Within r2SCAN meta-GGA, tetragonal SnO2 (P42/mnm) with 4.17% of the Sn atoms replaced by Te (1.1×10²¹ cm⁻³) (neutral dopants in a periodic supercell, undoped r2SCAN lattice parameters, without SOC) (remark: not checked against measurements) is found to have a calculated mean energy of the in-gap impurity band above the valence band maximum of 1.38 eV, a calculated E_min − E_VBM for the impurity band in the gap of 0.96 eV, a calculated top of the impurity band in the band gap, measured from the valence band maximum of 1.48 eV, a filling fraction of the dopant-induced band in the gap of 100 %, a proportion of the impurity-induced gap states residing on tellurium of 25 % and a weight of the in-gap impurity band on the neighbors of Te of 50 %.